Computed values

Compound, Space group, Case, Theory, Calculated minimum direct band gap [eV]
SnSi7, I-42m, at 2 GPa, HSE, 1.151